Calculated properties

a slab model of the monoclinic Hf$_{0.5}$Zr$_{0.5}$O$_{2}$ (001) surface (P21/c, free-standing, 6 cation layers) (Hf and Zr in alternate planes, 2×1 cell, bare, doped with 2 Y for Hf and 1 O vacancy per 53 Å² cell, dopants in the second cation layer at the face with the lower vacuum level before doping) was studied in r2SCAN on r2SCAN+rVV10 geometries (remark: not checked against measurements), where its solution energy (taking up bixbyite Y2O3 and giving off monoclinic HfO2) equals 0.520 eV per Y and its change on doping in the vacuum-level step (face with the higher vacuum level before doping minus face with the lower vacuum level before doping) equals -0.60 eV.